First-principles data

Ba3Bi2 (No. 164)
functional: r2SCAN+rVV10
formation energy from the elements: -1.2 eV per atom

Rh7Pt4Ga (P-1)
functional: r2SCAN meta-GGA
V/N: 14 Å3/atom